Computed values

At the r2SCAN with the coupling to phonons level, Ti2Pt9Sn [P-3m1] shows an electronic heat capacity coefficient γel (r2SCAN functional) of 8.62 mJ/(mol K²).

According to r2SCAN+rVV10, the (0001) facet of WMo₃Se₂S₆ [R3m] has a surface formation energy of 0.19 J/m².

According to r²SCAN, Cs2LaReN4 [P21] has a V/N of 22.7 Å³ per atom.

According to HSE06, on the structure from r2SCAN, of the electrons alone, at long wavelengths, K₂V₄O₁₀(SeO₃) [P1] has a HSE06-calculated refractive-index anisotropy Δn of 0.422 and a n_HSE06 of 1.830.